- cubic Fe12PdPt3 (Im-3m): DFT-PBEsol formation energy -0.01 eV/atom
- MgSc3Ir2 (P4/mmm): DFT-r2SCAN formation energy -0.81 eV/atom
- hexagonal Sc4GaGeC2 (P-6m2): BEEF-vdW (remark: doubtful: it includes the strain energy of another functional's geometry) formation energy -0.63 eV/atom
- triclinic RaIrPtSe5O (P1): DFT-r2SCAN formation energy -0.70 eV/atom
- Ta2Pt4Ni3 (C2/m): DFT-PBEsol formation energy -0.57 eV/atom
- rhombohedral CaHgBr2 (R-3m): DFT (LDA) (remark: doubtful: it includes the strain energy of another functional's geometry) formation energy -1.63 eV/atom
- orthorhombic Ca6Zn5Ga (Cmmm): DFT-HSE06 (remark: doubtful: it includes the strain energy of another functional's geometry) formation energy -0.23 eV/atom
- tetragonal Pt3RhNi2Al6 (I4mm): DFT-PBEsol formation energy -0.87 eV/atom
- tetragonal SmAu2Si2 (I4/mmm): SCAN+rVV10 (remark: doubtful: it includes the strain energy of another functional's geometry) formation energy -0.73 eV/atom
- monoclinic Mg2CdTe3 (Cc): DFT-HSE06 formation energy -0.89 eV/atom
- tetragonal ordered Mg0.5Zn0.5Sc (P4mm): DFT-r2SCAN formation energy -0.15 eV/atom
- monoclinic TaAu5 (C2/m): r2SCAN+SOC (remark: doubtful: it includes the strain energy of another functional's geometry) formation energy 0.00 eV/atom
- tetragonal NaBeP (P4/nmm): PBEsol+D3(BJ) formation energy -0.49 eV/atom
- tetragonal LaIr2In2 (I4/mmm): r2SCAN+SOC (remark: doubtful: it includes the strain energy of another functional's geometry) formation energy -0.56 eV/atom
- Ag3Pd3Cd2 (Fmmm): MS2 (remark: doubtful: it includes the strain energy of another functional's geometry) formation energy -0.22 eV/atom
- HfZr3S6Se2 (P2/m): rVV10 formation energy -1.60 eV/atom
- PbTi3O7 (P21/m): DFT (LDA) (remark: doubtful: it includes the strain energy of another functional's geometry) formation energy -3.04 eV/atom
- tetragonal SrCuGaN (P4/nmm): rev-vdW-DF2 (remark: doubtful: it includes the strain energy of another functional's geometry) formation energy -0.51 eV/atom
- tetragonal NbWO5 (P4/nmm): r2SCAN+rVV10 (remark: doubtful: it includes the strain energy of another functional's geometry) formation energy -2.41 eV/atom
- CaYAuSn (F-43m): DFT-HSE06 formation energy -0.79 eV/atom
- TiRhSi (Pnma): DFT-HSE06 (remark: doubtful: it includes the strain energy of another functional's geometry) formation energy -1.14 eV/atom
- Ba4Hf2ZrTiS12 (I4mm): DFT (LDA) formation energy -1.94 eV/atom
- Ti4CoNi3Si4 (Pm): DFT-r2SCAN formation energy -0.84 eV/atom
- orthorhombic Li4TaNbV2S8 (Imm2): MS0 (remark: doubtful: it includes the strain energy of another functional's geometry) formation energy -1.29 eV/atom
- orthorhombic Pd2Ni3PtSi4 (Amm2): PET-OMat-S (machine-learned potential) formation energy -0.50 eV/atom
- tetragonal Ti3RuPd4 (P4/mmm): DFT-PBEsol formation energy -0.65 eV/atom
- orthorhombic Rh3Ni5 (Cmmm): DFT-PBEsol formation energy 0.05 eV/atom
- monoclinic Sr3Pt4Ge2 (C2/m): PET-MAD-S 1.6 (machine-learned potential) formation energy -0.93 eV/atom
- ZrIrGe (Pnma): DFT-PBEsol formation energy -0.94 eV/atom
- tetragonal Pt5NiCu4 (P4/mmm): DFT-r2SCAN formation energy -0.16 eV/atom
- Re2SSe2Te (P-1): rev-vdW-DF2 (remark: doubtful: it includes the strain energy of another functional's geometry) formation energy -0.33 eV/atom
- monoclinic AlVO4 (C2/m): BEEF-vdW (remark: doubtful: it includes the strain energy of another functional's geometry) formation energy -2.64 eV/atom